{"formula": "trigonal Al3MoW2N6", "sg": "P3m1, #156", "case": "neutral N monovacancy (site 2 of 6), 48-atom cell, from the pure elements", "xc": "r²SCAN", "remark": "doubtful", "formation energy [eV]": 2.11}
{"formula": "tetragonal Al2AuPtCa", "sg": "P4/nmm, #129", "xc": "PET-OMAD-S (machine-learned potential)", "mean atomic volume [A^3/atom]": 19.2}
{"formula": "(100) tetragonal InPt3 surface", "sg": "I4/mmm, #139", "case": "8.1 Å film", "xc": "PBEsol", "D(E) averaged from about 0.2 eV below to about 0.2 eV above EF [states/eV per atom]": 0.836}
{"formula": "(10-10) rhombohedral magnesium cyanamide surface", "sg": "R-3m, #166", "case": "4.7 Å film", "xc": "HSE06", "calculated direct band gap [eV]": 1.008}
{"formula": "tetragonal copper(II) oxide", "sg": "I4/m, #87", "case": "neutral Cu monovacancy, 32-atom cell, O-rich", "xc": "r²SCAN", "formation energy [eV]": -0.16}
{"formula": "(010) monoclinic NiPt2Ru3 surface", "sg": "Cm, #8", "case": "8.1 Å film", "xc": "PBEsol", "mean distance to the closest neighbouring atom [angstrom]": 2.536, "slab thickness d between the centres of the outermost atoms [angstrom]": 6.728, "closest atom–atom distance [angstrom]": 2.457}
{"formula": "tetragonal Pd5Sr2P2", "sg": "P4/mmm, #123", "case": "neutral Sr monovacancy (16-fold site), 36-atom cell", "xc": "r²SCAN", "average outward relaxation of the first-neighbor shell around the defect [angstrom]": -0.051, "max. displacement of host atoms [angstrom]": 0.084}
{"formula": "hexagonal Al3PdMg3Ge2", "sg": "P-62m, #189", "xc": "PBEsol", "D(E) averaged from about 0.2 eV below to about 0.2 eV above EF [states/eV per atom]": 0.190, "modulus of rigidity (Hill average) [GPa]": 42.69, "Young's modulus (Voigt–Reuss–Hill average) [GPa]": 109.0, "second-order elastic constant C11 [GPa]": 141.9, "second-order elastic constant C12 [GPa]": 50.05, "second-order elastic constant C13 [GPa]": 55.24}